one added water molecule (whole or as two hydroxyls) in amorphous InGaZnO4 of low density (4.75 g/cm³), at a site beside a void where it rests at charge 0 as two hydroxyls, with O bonded to Zn at 2.08 Å, In at 2.22 Å, Zn at 2.23 Å, and O bonded to Zn at 2.01 Å, In at 2.36 Å, In at 2.37 Å / HISS (remark: a learned potential made the glass; not checked against measurements, and a related check on crystals missed; one site in one model) / relative energy of the two-OH form (intact molecule taken as zero) -0.56 eV